First-principles data

## Zn5Se4Te (#44)
r2SCAN meta-GGA results
total (electronic + ionic) dielectric constant: 9.8